1. Ag2Mg2Fe(PO4)3 (space group C2/c): r2SCAN+U modulus of rigidity (G) 57 GPa, E 149 GPa
2. TaCu3Po4 (space group Fmm2): r2SCAN bulk modulus B 32 GPa
3. CsTa3Te3 (space group P6_3/m): r2SCAN net spin moment 0.00 μB per atom
4. Sc2Ru3Si (space group P6_3/mmc): r2SCAN theoretical density 7.36 g/cc, signed distance to the hull of all other phases (positive above) 69 meV atom⁻¹, cohesive energy 5.89 eV per atom, Fermi-level density of states 0.65 per eV per atom